DFT results

Crystal, Symmetry, Functional, Remark, ΔE_mix vs. Cm CdHfO₃ and Cm CdSiO₃ [meV/atom]
Cd2HfSiO6, Cm, DFT-PBEsol, doubtful: the cell and its end members may not have kept one structure, 29.73